Relaxed structures from a DFT study of the reaction RuO4* → RuO3* + O* on Ru/Si-terminated CsCl-type RuSi(110) precovered with 4.1 N(CH3)2 per nm²

They can include metastable forms and reference structures, such as a clean host or a free molecule. Learned potentials proposed many of the starting structures, and made any amorphous part.

A slab (C8H24N4Ru32Si32), relaxed in rev-vdW-DF2 with the first 32 atoms held:
100
Lattice="10.1525 0 0 -3.3842 9.5719 0 0 0 25" pbc="T T F"
Ru 0.846 1.196 6
Si 3.384 1.196 6
Ru 5.922 1.196 6
Si 8.46 1.196 6
Si 0 3.59 6
Ru 2.538 3.59 6
Si 5.076 3.59 6
Ru 7.614 3.59 6
Ru -0.846 5.982 6
Si 1.692 5.982 6
Ru 4.23 5.982 6
Si 6.768 5.982 6
Si -1.692 8.375 6
Ru 0.846 8.375 6
Si 3.384 8.375 6
Ru 5.922 8.375 6
Si 0 0 8.072
Ru 2.538 0 8.072
Si 5.076 0 8.072
Ru 7.614 0 8.072
Ru -0.846 2.393 8.072
Si 1.692 2.393 8.072
Ru 4.23 2.393 8.072
Si 6.768 2.393 8.072
Si -1.692 4.786 8.072
Ru 0.846 4.786 8.072
Si 3.384 4.786 8.072
Ru 5.922 4.786 8.072
Ru -2.538 7.179 8.072
Si 0 7.179 8.072
Ru 2.538 7.179 8.072
Si 5.076 7.179 8.072
Ru 4.218 5.963 10.012
Ru 5.952 8.409 10.027
Ru 0.783 1.26 10.126
Ru 7.652 3.532 10.114
Ru 2.587 3.551 10.132
Ru -0.866 5.966 10.064
Si -1.69 8.353 10.142
Ru 0.847 8.355 10.078
Si 3.387 1.203 10.216
Ru 5.839 1.212 10.19
Si 8.455 1.184 10.201
Si -0.001 3.606 10.193
Si 5.045 3.592 10.241
Si 1.714 5.993 10.157
Si 6.725 6.022 10.166
Si 3.415 8.326 10.186
Si 1.682 2.403 12.109
Si 6.779 2.439 12.123
Ru 0.874 4.839 12.084
Ru 5.941 4.848 12.093
Ru 7.596 7.172 12.117
Ru -0.908 9.543 12.069
Ru 4.252 9.503 12.102
Si -1.67 4.826 12.185
Ru 2.582 7.151 12.15
Si 6.718 9.475 12.201
Si 0.011 7.199 12.309
Ru 4.201 2.404 12.39
Ru 9.292 2.417 12.354
Si 1.675 9.458 12.385
Si 3.444 4.876 12.585
Si 5.073 7.179 13.013
N 4.866 0.842 13.984
N 3.585 3.845 14.136
H 2.803 0.383 14.331
H 6.934 0.456 14.341
N -0.832 2.447 14.379
H 1.502 3.449 14.354
H 5.642 4.269 14.486
H 9.194 0.359 14.698
H -0.481 4.522 14.653
C 6.097 1.03 14.785
H 6.414 2.08 14.836
H 7.225 6.948 14.84
N 5.151 7.294 14.782
C 3.768 0.413 14.873
C 2.387 3.656 14.97
C 4.712 4.081 15.05
H 3.098 7.654 15.029
C 9.391 1.289 15.245
C -0.942 3.661 15.164
H 8.143 3.93 15.338
H 0.582 8.975 15.28
C 6.385 7.149 15.526
H 2.189 4.574 15.554
C 4.013 7.561 15.635
H 3.662 1.116 15.714
H 0.252 1.204 15.701
H 2.528 2.819 15.673
H 4.855 3.207 15.705
H 4.507 4.955 15.688
H 5.944 0.65 15.807
H 8.672 1.361 16.088
H 6.622 8.068 16.099
H -0.466 3.546 16.157
H 4.157 8.492 16.22
H 6.325 6.313 16.255
H 3.855 6.746 16.372
